silver (Ag) (#229) / GGA-PBE / a-axis length: 3.301 Å / theoretical density: 9.963 g/cm3 / average nearest-neighbor distance ⟨d$_{NN}$⟩: 2.858 Å; vs measured: Ag (cubic, Fm-3m): density 10.49 g/cm³
Nd$_{2}$Co$_{19}$Si$_{3}$ (#12) / GGA-PBE / a-axis length: 11.55 Å / lattice constant b: 9.761 Å / lattice parameter c: 6.304 Å / conventional unit cell angle β: 122.7 °